the aqueous cleavage of the Si-H bond of Si(GeH3)(SiH3)(OH)-H (a cluster model of SiGe) by HF, 3 further explicit waters, etchant at 1 mol/L, associative path by ωB97M-V/C-PCM//B3LYP-D4 (remark: this method missed its lab check; the change with temperature is unreliable) -> common logarithm of the transition-state theory (TST) rate per bond per second in 1 molar etchant at 80 °C 0.4
aqueous half-reaction [Ru(C2H4NO2)(H2O)4]²⁺ + e⁻ ⇌ [Ru(C2H4NO2)(H2O)4]⁺, ligand, in any protonation state: glycinate by ωB97M-V/C-PCM//B3LYP-D4 with no outer waters and a literature proton hydration energy (remark: the same calculation in ωB97M-V/SMD missed its lab check) -> standard potential E° vs. SHE 0.89 V
interstitial O near the interface of amorphous Al2O3 on amorphous InGaZnO4, 2.3 Å into the amorphous Al2O3 from interface 1, bonded to 1 Al + 1 In + 1 O at charge +1, bonded to 2 Al + 1 In at charge -2 by HSE06 (remark: one site in one model; includes a wider rearrangement of the stack; not converged with the cell's size; this method missed its lab check) -> ε(0/-2) − E_VBM, a-Al₂O₃ 1.27 eV, (0/-2) charge transition level below the CBM of amorphous Al₂O₃ 4.17 eV
hydroxylated m-ZrO₂(1̄11) surface (4.5 bridging OH/nm²), reaction O-[C3H9Si]* + MoCl5 → O-MoCl4* + [C3H9Si]Cl at a full inhibitor layer of (dimethylamino)trimethylsilane (bound by SiMe3(NMe2) + H* → SiC3H9* + C2H7N; 3.0 per nm²), supercell area of 1.33 nm² by r2SCAN+rVV10 (remark: not checked against measurements; a higher saddle may lie on the way; a surface atom is drawn up, over an unknown barrier; an unconfirmed saddle; other bonds change too) -> transition-state energy relative to the separated reactants 0.20 eV, activation energy from the adsorbed state 0.62 eV